Computed values

crystal, symmetry, case, theory, remark, result
CdPb2O3, "I4/mmm, no. 139", -, DFT (PBEsol), -, ΔEf -1.05 eV atom⁻¹
Cs2NaNbOF5, I4mm, -1% uniaxial strain along [110], SevenNet-0 (machine-learned potential), -, E_strain 0.202 meV per atom; uniaxial normal stress (compression negative) -0.349 GPa
MgSnBi2, I-42d, -, HSE06 hybrid DFT, -, calculated band gap 0.00 eV
D022 NbPd3, I4/mmm, -, PBEsol+DMFT, -, maximum PM-phase persistent d-shell moment 0.197 μB; maximum instantaneous local moment of a d shell 1.772 μB; quasiparticle mass enhancement factor m*/mb 1.154
Sc5LuSiSe3S2, "Cm, no. 8", -, DFT (PBEsol), -, ΔEf -1.66 eV atom⁻¹
GaAs5Se6Te3, "P3m1, no. 156", -, rev-vdW-DF2, -, cell volume per atom 24.4 Å³ per atom
NbCrSi3C5, P3m1, -, vdW-DF-C09, -, total magnetic moment per atom 0.14 μB per atom
Hf2Al2BaO8, "P-3, no. 147", -, r2SCAN meta-GGA, -, electron band mass 0.51 m0
Y3NbO7, Cmcm, "+2.4% biaxial strain in the (001) plane, other dimensions held", evGW0@r²SCAN, -, calculated band gap 4.99 eV
Cs2RuCl2Br4, I4/mmm, -, v2-sregTM, -, maximum site-projected spin moment 1.495 μB
Au3Ag2MgCa, "C2, no. 5", -, r²SCAN+SOC, doubtful, mean density of states in a window of roughly ±0.2 eV centred on EF 0.330 states/eV per atom
Mn3PtCo4, "R3m, no. 160", -, DFT (PBEsol), doubtful, cell volume per atom 11.1 Å³ per atom